When Sn_In defect near the interface between amorphous Al₂O₃ and the amorphous In₃GaZn₂O₈ beneath it (d = 0.0 Å from interface 1 into a-Al₂O₃, local coordination 5 × O) is calculated with HSE06 hybrid DFT (remark: one site in one model; shallow levels aren't counted), the thermodynamically stable charge state for all Fermi levels in the gap of amorphous In₃GaZn₂O₈ is 1 e.